Q: What does r2SCAN give for Lu2ZnS4 (lutetium zinc sulfide) (space group Fd-3m)?
A: The r2SCAN high-frequency relative permittivity is 5.99.

Q: What does r2SCAN give for As4S3 (space group R3)?
A: The r2SCAN high-frequency relative permittivity is 4.84.

Q: What does r2SCAN give for YBiO4 (space group C2/c)?
A: The r2SCAN high-frequency relative permittivity is 5.65.

Task: estimate the r2SCAN result for LiAgAl2Te4 (space group I-4).
Answer: r2SCAN high-frequency relative permittivity 6.55